PBEsol run on La2Pt6Zn (0001) surface in P-3m1, #164, 12.1 Å thin film (remark: doubtful) finished: WF = 4.96 eV
optB86b-vdW run on AgLiCdSiSe4 in I-4 finished: formation enthalpy = -0.55 eV per atom
HSE06 run on ordered Ta0.5Nb0.5AsSe in C2/c, #15 finished: density of states within about 0.4 eV of the Fermi energy = 0.353 states/eV per atom
HSE06+D3 run on ordered In0.25Al0.625Ga0.125Te0.125Se0.375S0.5 in Cm, #8 finished: volume per atom = 25.4 Å^3/atom